DFT results

Formula, Space group, Case, Theory, Energy of formation [eV]
ringwoodite (magnesium orthosilicate), -, "neutral V(Si), 56-atom cell, μ_i = μ_i(pure element)", r2SCAN+D3(BJ), 17.00
tungsten mononitride, P3m1, "neutral B(i), +1% biaxial (0001) strain, 36-atom supercell, W-rich conditions", DFT (PBEsol), 3.01
HgCs2GeCl6, Amm2, "neutral V(Cl) (next to 1 Ge and 1 Hg), 30-atom cell, μ_i = μ_i(pure element)", PET-OMAD-S (machine-learned potential), 1.64
Zr2Hf2C3N, R3m, "neutral V(C) (next to 6 Hf), 32-atom cell, μ_i = μ_i(pure element)", MACE-MPA-0 (machine-learned potential), 2.01
CdZnGa4O8, F-43m, "neutral Zn-on-Ga antisite, 28-atom cell, from the pure elements", DFT (PBEsol), 2.92
Zr2Ti3N5, C2/m, "neutral N vacancy (next to 2 Ti and 4 Zr), 30-atom cell, from the pure elements", PET-MAD-S 1.6 (machine-learned potential), 2.84
Zn2MgO3, P3m1, "neutral H(i), 36-atom cell, μ_i = μ_i(pure element)", r2SCAN meta-GGA, 1.71
WNbSe2Te2, P-6m2, "neutral Te(Se), 24-atom cell, μ_i = μ_i(pure element)", rVV10, 0.61